With DFT (r2SCAN), we obtain for BaMnSO (space group P21/m, no. 11) (remark: doubtful) a hole effective mass (harmonic mean over directions) of 3.022 m_0. Calculations on PbHg2MgTe4 (space group I-4, no. 82) with TASK yield a hole effective mass (harmonic mean over directions) of 0.830 m_0. With DFT (LDA), we obtain for Sc2O2S (space group P-3m1, no. 164) a hole effective mass (harmonic mean over directions) of 0.682 m_0. Calculations on CaIn2TiO6 (space group R3) with TASK (remark: doubtful) yield a hole effective mass (harmonic mean over directions) of 4.242 m_0. Calculations on In4Se3S (space group Cm) with r2SCAN+D4 yield a hole effective mass (harmonic mean over directions) of 0.274 m_0. With DFT (r2SCAN), we obtain for PtSiS (space group Pca21, no. 29) a hole effective mass (harmonic mean over directions) of 0.406 m_0. Calculations on Na2HgTe2 (space group I4/mmm, no. 139) with DFT (LDA) (remark: doubtful) yield a hole effective mass (harmonic mean over directions) of 0.659 m_0. With DFT-PBEsol, we obtain for ScInO3 (space group R-3, no. 148) (remark: doubtful) a hole effective mass (harmonic mean over directions) of 1.774 m_0. With DFT (LDA), we obtain for Pb2ZrTiO6 (space group Cm, no. 8) a hole effective mass (harmonic mean over directions) of 0.565 m_0. With DFT-PBEsol, we obtain for Cs2TlVSe4 (space group I-42m, no. 121) (remark: doubtful) a hole effective mass (harmonic mean over directions) of 1.260 m_0. With DFT (r2SCAN), we obtain for Mg2Cd2HgTe5 (space group R3m, no. 160) a hole effective mass (harmonic mean over directions) of 0.233 m_0. Calculations on MgGa2SnAs4 (space group I-42m, no. 121) with r2SCAN+D3(BJ) yield a hole effective mass (harmonic mean over directions) of 0.155 m_0. Calculations on H5NBr2 (space group Imm2, no. 44) with r2SCAN+D3(BJ) (remark: doubtful) yield a hole effective mass (harmonic mean over directions) of 1.145 m_0. Calculations on MgBeSe2 (space group Cm) with vdW-DF3-opt1 yield a hole effective mass (harmonic mean over directions) of 0.476 m_0. With DFT-PBEsol, we obtain for CsKCd2SPo2 (space group Cm, no. 8) a hole effective mass (harmonic mean over directions) of 0.329 m_0, a shear modulus (VRH average) of 7.43 GPa, a Hill Young's modulus EH of 19.37 GPa, a maximum zone-centre vibrational frequency of the computational cell of 311.2 cm⁻¹, a ΔE_mix vs. C2/m Cs2Cd2SPo2 and C2/m K2Cd2SPo2 of 0.659 meV per atom and a polycrystalline Poisson's ratio ν (Hill average) of 0.303. With DFT (r2SCAN), we obtain for Zn6S2TeSe3 (space group P1) a hole effective mass (harmonic mean over directions) of 0.357 m_0, a maximum zone-centre vibrational frequency of the computational cell of 308.2 cm⁻¹ and a ΔE_mix vs. Cc Zn3SSe2 and Cc Zn3STe2 of 8.931 meV per atom. With DFT (r2SCAN), we obtain for Ba2CaTe3 (space group P-3m1) a hole effective mass (harmonic mean over directions) of 0.433 m_0. Calculations on LaSi2NbO8 (space group I-4m2, no. 119) with TM yield a hole effective mass (harmonic mean over directions) of 1.325 m_0. Calculations on BaSrZn2O4 (space group Pmn21, no. 31) with r2SCAN+D4 yield a hole effective mass (harmonic mean over directions) of 1.368 m_0. Calculations on Sn3Pb5O12 (space group P1) with r2SCAN+rVV10 (remark: doubtful) yield a hole effective mass (harmonic mean over directions) of 1.935 m_0. With DFT (r2SCAN), we obtain for Ba2ScBiO6 (space group R-3, no. 148) (remark: doubtful) a hole effective mass (harmonic mean over directions) of 1.190 m_0. Calculations on Al2AsSb (space group P3m1, no. 156) with PBEsol+D3 yield a hole effective mass (harmonic mean over directions) of 0.225 m_0. Calculations on RbKTe (space group P4/nmm, no. 129) with DFT-PBEsol (remark: doubtful) yield a hole effective mass (harmonic mean over directions) of 1.265 m_0. Calculations on Cs2Pb2O3 (space group R-3m) with DFT-PBEsol yield a hole effective mass (harmonic mean over directions) of 0.282 m_0, a shear modulus (VRH average) of 14.37 GPa, a Hill Young's modulus EH of 35.46 GPa, a C11 of 60.83 GPa and a C12 of 16.74 GPa. With TASK, we obtain for BaAg2SiSe2Te2 (space group C2, no. 5) a hole effective mass (harmonic mean over directions) of 0.402 m_0. Calculations on Ca4N2HI (space group R-3m, no. 166) with DFT-PBEsol yield a hole effective mass (harmonic mean over directions) of 0.543 m_0, a shear modulus (VRH average) of 38.32 GPa, a Hill Young's modulus EH of 93.31 GPa, a C11 of 131.8 GPa and a C12 of 36.27 GPa. With DFT (r2SCAN), we obtain for Na2AcYTe2S2 (space group P2/m, no. 10) (remark: doubtful) a hole effective mass (harmonic mean over directions) of 0.586 m_0. With TASK, we obtain for KNa2TlCl4 (space group P2/m, no. 10) a hole effective mass (harmonic mean over directions) of 1.580 m_0. Calculations on Bi4P2S3 (space group P-3m1, no. 164) with r2SCAN+rVV10 (remark: doubtful) yield a hole effective mass (harmonic mean over directions) of 1.468 m_0. Calculations on Cs2HgSnS4 (space group C2) with LAK (remark: doubtful) yield a hole effective mass (harmonic mean over directions) of 2.708 m_0. With DFT (r2SCAN), we obtain for Mg2AlBiO6 (space group R3, no. 146) (remark: doubtful) a hole effective mass (harmonic mean over directions) of 2.198 m_0. Calculations on Ca3Al2Se6 (space group R3, no. 146) with optB86b-vdW yield a hole effective mass (harmonic mean over directions) of 2.727 m_0.